crystal, system, functional, remark, shortest pseudocubic lattice parameter [Å], "pseudocubic lattice parameter bpc, with apc ≤ bpc ≤ cpc [Å]", longest pseudocubic lattice constant [Å]
"Pca2₁ HfO2 with 6.25% Mg on cation sites, compensated by vacancies on 3.12% of O sites", "epitaxial constraint: polar phase (111), biaxial strain +2%, orientation of lowest energy for this phase, 1 SQS, Hf30Mg2O62", r2SCAN meta-GGA, not checked against measurements, 5.079, 5.123, 5.223
t-Hf0.5Zr0.5O2:Tb (P42/nmc) with 18.8% Tb on the cation sublattice and 4.69% charge-compensating V_O on the O sublattice, "fully relaxed, single Hf13Zr13Tb6O61 SQS", HSE06 hybrid DFT, "not checked against measurements; the tetragonal cell is distorted, and is tetragonal only on average; nearer to cubic than to tetragonal", 5.143, 5.152, 5.153
Sc/P co-doped orthorhombic Pbcn HfO2 with 6.25% Sc and 6.25% P on the cation sites, "fully relaxed, single Hf28Sc2P2O64 SQS", r2SCAN meta-GGA, not checked against measurements, 4.868, 5.150, 5.656
t-Hf0.75Zr0.25O2:Ga (P42/nmc) with 6.25% Ga on the cation sublattice and 1.56% charge-compensating V_O on the O sublattice, "fully relaxed, single Hf23Zr7Ga2O63 SQS", r2SCAN meta-GGA, "not checked against measurements; the tetragonal cell is distorted, and is tetragonal only on average", 5.072, 5.088, 5.201
"Sr,W co-doped antipolar orthorhombic Pbca HfO2 with 3.12% Sr and 3.12% W on the cation sites", "fully relaxed, single Hf30SrWO64 SQS", DFT (PBEsol), not checked against measurements, 5.004, 5.061, 5.225
antipolar orthorhombic (Pbca) ZrO2 with Ba on 3.12% of the cation sites and Mo on 3.12% of the cation sites, "stress-free, one quasi-random Zr30BaMoO64 cell", DFT-LDA, not checked against measurements, 5.004, 5.048, 5.224
Hf0.25Zr0.75O2 in the tetragonal P42/nmc phase with 3.12% titanium substitution on the cation sublattice, "fully relaxed, single Zr24Hf7TiO64 SQS", DFT (PBEsol), not checked against measurements, 5.059, 5.059, 5.175
antipolar orthorhombic (Pbca) ZrO2 with Eu on 12.5% of the cation sites and compensating vacancies on 3.12% of the O sites, "stress-free, one quasi-random Zr28Eu4O62 cell", DFT-LDA, not checked against measurements, 5.066, 5.106, 5.185
"yttrium and molybdenum co-doped tetragonal-phase HfO2 (P42/nmc), at 6.25% and 3.12% of cation sites, respectively", "fully relaxed, single Hf29Y2MoO64 SQS", r2SCAN meta-GGA, not checked against measurements, 5.079, 5.091, 5.216
non-polar orthorhombic (Pbcn) Hf0.5Zr0.5O2 with Y on 6.25% of the cation sites and W on 3.12% of the cation sites, "stress-free, one quasi-random Zr15Hf14Y2WO64 cell", DFT (PBEsol), not checked against measurements, 4.962, 5.209, 5.704
"Pca2₁ Hf0.5Zr0.5O2 with 6.25% Lu on cation sites, compensated by vacancies on 1.56% of O sites", "epitaxial constraint: polar phase (111), biaxial strain -2%, orientation of lowest energy for this phase, 1 SQS, Hf15Zr15Lu2O63", r2SCAN+rVV10, not checked against measurements, 5.026, 5.055, 5.205
monoclinic (P21/c) Hf0.5Zr0.5O2 with Al on 9.38% of the cation sites and V on 9.38% of the cation sites, "stress-free, one quasi-random Hf13Zr13Al3V3O64 cell", DFT-LDA, not checked against measurements, 5.025, 5.040, 5.263
"Y,V co-doped antipolar orthorhombic Pbca ZrO2 with 9.38% Y and 9.38% V on the cation sites", "fully relaxed, single Zr26Y3V3O64 SQS", DFT (PBEsol), not checked against measurements, 5.011, 5.072, 5.238
"Pca2₁ Hf0.5Zr0.5O2 with 6.25% Ca on cation sites, compensated by vacancies on 3.12% of O sites", "epitaxial constraint: polar phase (111), biaxial strain 0%, orientation of lowest energy for this phase, 1 SQS, Hf15Zr15Ca2O62", r2SCAN+rVV10, not checked against measurements, 5.048, 5.107, 5.252
"antipolar orthorhombic (Pbca) ZrO2 doped with 6.25 cat.% Ag, charge-compensated by oxygen vacancies on 4.69% of the O sites", "fully relaxed, single Zr30Ag2O61 SQS", r2SCAN meta-GGA, not checked against measurements, 5.038, 5.146, 5.268
"Pca2₁ HfO2 with 6.25% Nd on cation sites, compensated by vacancies on 1.56% of O sites", "epitaxial constraint: polar phase (111), biaxial strain -2%, orientation of lowest energy for this phase, 1 SQS, Hf30Nd2O63", DFT-LDA, not checked against measurements, 4.986, 5.018, 5.160
"barium and tantalum co-doped tetragonal-phase ZrO2 (P42/nmc), at 6.25% and 12.5% of cation sites, respectively", "fully relaxed, single Zr26Ta4Ba2O64 SQS", r2SCAN meta-GGA, "not checked against measurements; the tetragonal cell is distorted, and is tetragonal only on average", 5.163, 5.194, 5.209
monoclinic (P21/c) HfO2 with Se on 3.12% of the anion sites, "stress-free, Hf32O62Se2 cell", r2SCAN+rVV10, not checked against measurements, 5.121, 5.224, 5.252
"Pca2₁ Hf0.5Zr0.5O2 with 3.12% Zn on cation sites, compensated by vacancies on 1.56% of O sites", "epitaxial constraint: polar phase (001), biaxial strain -2%, orientation of lowest energy for this phase, 1 SQS, Zr16Hf15ZnO63", DFT-LDA, not checked against measurements, 4.895, 5.086, 5.213
"barium and tantalum co-doped tetragonal-phase HfO2 (P42/nmc), at 6.25% and 12.5% of cation sites, respectively", "fully relaxed, single Hf26Ta4Ba2O64 SQS", DFT (PBEsol), "not checked against measurements; the tetragonal cell is distorted, and is tetragonal only on average", 5.106, 5.139, 5.199
"antipolar orthorhombic (Pbca) ZrO2 doped with 6.25 cat.% Ca, charge-compensated by oxygen vacancies on 3.12% of the O sites", "epitaxial constraint: polar phase (001), biaxial strain +2%, orientation of lowest energy for this phase, 1 SQS, Zr30Ca2O62", r2SCAN+rVV10, not checked against measurements, 4.984, 5.193, 5.325
"Y,Ta co-doped antipolar orthorhombic Pbca HfO2 with 6.25% Y and 6.25% Ta on the cation sites", "epitaxial constraint: polar phase (001), biaxial strain -2%, orientation of lowest energy for this phase, 1 SQS, Hf28Y2Ta2O64", r2SCAN meta-GGA, not checked against measurements, 4.941, 5.150, 5.242
"antipolar orthorhombic (Pbca) HfO2 doped with 6.25 cat.% Y, charge-compensated by oxygen vacancies on 1.56% of the O sites", "epitaxial constraint: polar phase (001), biaxial strain -2%, orientation of lowest energy for this phase, 1 SQS, Hf30Y2O63", DFT-LDA, not checked against measurements, 4.893, 5.090, 5.204
"Y,Cl-codoped monoclinic ZrO2 (P21/c) with Y on 3.12% of cation sites and Cl on 1.56% of anion sites", "fully relaxed, single Zr31YO63Cl SQS", r2SCAN+rVV10, not checked against measurements, 5.145, 5.268, 5.273
polar orthorhombic (Pca21) HfO2 with La on 6.25% of the cation sites and Ta on 6.25% of the cation sites, "epitaxial constraint: polar phase (001), biaxial strain +2%, orientation of lowest energy for this phase, 1 SQS, Hf28La2Ta2O64", DFT (PBEsol), not checked against measurements, 4.995, 5.158, 5.356
"Ba,Ta co-doped antipolar orthorhombic Pbca ZrO2 with 3.12% Ba and 6.25% Ta on the cation sites", "fully relaxed, single Zr29Ta2BaO64 SQS", DFT-LDA, not checked against measurements, 5.000, 5.046, 5.222
"Sc,P co-doped antipolar orthorhombic Pbca Hf0.5Zr0.5O2 with 6.25% Sc and 6.25% P on the cation sites", "fully relaxed, single Hf14Zr14Sc2P2O64 SQS", DFT-LDA, not checked against measurements, 4.984, 5.032, 5.159
"Pca2₁ ZrO2 with 6.25% Ba on cation sites, compensated by vacancies on 3.12% of O sites", "epitaxial constraint: polar phase (001), biaxial strain -2%, orientation of lowest energy for this phase, 1 SQS, Zr30Ba2O62", DFT-LDA, not checked against measurements, 4.911, 5.149, 5.276
antipolar orthorhombic (Pbca) Hf0.25Zr0.75O2 with Si on 6.25% of the cation sites, "stress-free, one quasi-random Zr23Hf7Si2O64 cell", DFT (PBEsol), not checked against measurements, 4.998, 5.061, 5.201
"Hf0.5Zr0.5O2 + 12.5 at.% Ce (cation basis), orthorhombic Pbca, antipolar", "epitaxial constraint: polar phase (111), biaxial strain +2%, orientation of lowest energy for this phase, 1 SQS, Hf14Zr14Ce4O64", r2SCAN+rVV10, not checked against measurements, 5.128, 5.160, 5.319
Hf0.75Zr0.25O2 in the tetragonal P42/nmc phase with 3.12% silicon substitution on the cation sublattice, "fully relaxed, single Hf23Zr8SiO64 SQS", r2SCAN meta-GGA, "not checked against measurements; the tetragonal cell is distorted, and is tetragonal only on average", 5.063, 5.078, 5.224
"antipolar orthorhombic (Pbca) Hf0.5Zr0.5O2 doped with 3.12 cat.% Sr, charge-compensated by oxygen vacancies on 1.56% of the O sites", "epitaxial constraint: polar phase (001), biaxial strain +2%, orientation of lowest energy for this phase, 1 SQS, Zr16Hf15SrO63", DFT-LDA, not checked against measurements, 4.902, 5.103, 5.311